Simulation summary

clean Ru(0001) vs. SiOCH modelled as methylated a-SiO2 with 2.8 Si-CH3/nm² and 1.4 OH/nm², initial uptake of (ethylcyclopentadienyl)(pyrrolyl)ruthenium after the inhibitor aniline (100 Pa; a full layer wherever it stays), partial pressure of the precursor: 10 Pa by transition-state theory on r²SCAN+rVV10 (no better than guessing on published processes) (remark: this method missed its lab check on sticking probabilities; first steps on ideal surfaces, not a film's selectivity; one patch of a glass that a learned potential made; the slab may have a lower form; this approach missed its lab check on selectivity; uptake on Ru(0001) may be too high; uptake on SiOCH is rough) → log10(R_Ru(0001)/R_SiOCH) for uptake at 150 °C 13.9, log10(R_Ru(0001)/R_SiOCH) for uptake at 250 °C 11.4, log10(R_Ru(0001)/R_SiOCH) for uptake at 350 °C 9.7